r2SCAN meta-GGA run on Rb2LiInF6 in C2/c, no spin finished: theoretical density = 3.47 g/cc, cohesive energy = 4.04 eV per atom
DFT (PBEsol) run on Ni3SnSiP in Cmc21 finished: theoretical density = 7.25 g/cc, density of states at the Fermi level = 0.29 per eV per atom
r2SCAN meta-GGA run on GdCu3Al2 in #65 finished: theoretical density = 7.02 g/cc, decomposition energy ΔE_d (compound minus competing phases) = -24 meV atom⁻¹, cohesive energy = 4.24 eV per atom, density of states at the Fermi level = 0.39 per eV per atom
r2SCAN meta-GGA run on InSBr in P21/c finished: theoretical density = 4.43 g/cc, cohesive energy = 3.11 eV per atom
r2SCAN+rVV10 run on IrO2H in #58 finished: theoretical density = 11.21 g/cc, cohesive energy = 4.76 eV per atom
r2SCAN meta-GGA run on TlLu2F7 in #65 finished: theoretical density = 6.98 g/cc, decomposition energy ΔE_d (compound minus competing phases) = 21 meV atom⁻¹, cohesive energy = 5.59 eV per atom
r2SCAN meta-GGA run on NaMnF3 (sodium manganese trifluoride) in #146 finished: theoretical density = 3.41 g/cc, decomposition energy ΔE_d (compound minus competing phases) = 29 meV atom⁻¹, cohesive energy = 4.29 eV per atom; vs experiment: NaMnF3 (Pnma): density 3.492 g/cm³ (X-ray density)
r2SCAN meta-GGA run on KScF4 (potassium tetrafluoroscandate) in #123 finished: theoretical density = 2.49 g/cc
BEEF-vdW run on MnScO2F in Cc finished: theoretical density = 3.99 g/cc
r2SCAN+D4 run on ordered Ga0.5Al0.5Cl3 in #8 finished: theoretical density = 2.22 g/cc, decomposition energy ΔE_d (compound minus competing phases) = 31 meV atom⁻¹
DFT (PBE) run on DyNiB4 in #65 finished: theoretical density = 7.58 g/cc, decomposition energy ΔE_d (compound minus competing phases) = 47 meV atom⁻¹, density of states at the Fermi level = 0.35 per eV per atom
r2SCAN meta-GGA run on LaHg2 in #191, spin-restricted finished: theoretical density = 11.26 g/cc, cohesive energy = 2.20 eV per atom, density of states at the Fermi level = 0.78 per eV per atom
PBE+D3 run on AlO(OH) in Pmn21 finished: theoretical density = 3.50 g/cc; vs experiment: density 3.533 g/cm³ (δ)
r2SCAN meta-GGA run on Na4CoO4F in #12 finished: theoretical density = 2.97 g/cc, decomposition energy ΔE_d (compound minus competing phases) = 52 meV atom⁻¹, cohesive energy = 3.80 eV per atom
r2SCAN+rVV10 run on RbBeCl3 in #12 finished: theoretical density = 2.67 g/cc, decomposition energy ΔE_d (compound minus competing phases) = -5 meV atom⁻¹, cohesive energy = 3.75 eV per atom
r2SCAN+U run on NiCrSiO5 in C2/c finished: theoretical density = 4.48 g/cc, decomposition energy ΔE_d (compound minus competing phases) = 138 meV atom⁻¹
r2SCAN+rVV10 run on KTlO2 in I4/mcm finished: theoretical density = 6.87 g/cc, decomposition energy ΔE_d (compound minus competing phases) = 182 meV atom⁻¹, cohesive energy = 3.31 eV per atom
r2SCAN meta-GGA run on RuAsTe in #14 finished: theoretical density = 8.43 g/cc, decomposition energy ΔE_d (compound minus competing phases) = -50 meV atom⁻¹, cohesive energy = 4.29 eV per atom; vs experiment: density 8.58 g/cm³ (arsenopyrite type, 298 K, X-ray density)
HSE06 hybrid DFT run on SrEr2O4 in Pnma finished: theoretical density = 8.11 g/cc, decomposition energy ΔE_d (compound minus competing phases) = -5 meV atom⁻¹
r2SCAN+rVV10 run on Cs2CoAs2 in #38 finished: theoretical density = 5.02 g/cc, decomposition energy ΔE_d (compound minus competing phases) = 78 meV atom⁻¹, cohesive energy = 2.96 eV per atom
DFT (PBE) run on CsLuO2 in #129 finished: theoretical density = 6.50 g/cc, decomposition energy ΔE_d (compound minus competing phases) = 8 meV atom⁻¹, cohesive energy = 5.37 eV per atom; vs experiment: CsLuO2 (phase not stated): density 7.8 g/cm³
r2SCAN+rVV10 run on Rb2LiScI6 in #87 finished: theoretical density = 4.29 g/cc, cohesive energy = 3.16 eV per atom
DFT (PBE) run on spinel dilithium tetrachlorozincate finished: theoretical density = 2.59 g/cc, decomposition energy ΔE_d (compound minus competing phases) = 21 meV atom⁻¹, cohesive energy = 3.00 eV per atom
DFT (PBE) run on Ba3Fe4O8Br2 in R-3 finished: theoretical density = 4.53 g/cc, decomposition energy ΔE_d (compound minus competing phases) = -3 meV atom⁻¹, cohesive energy = 5.05 eV per atom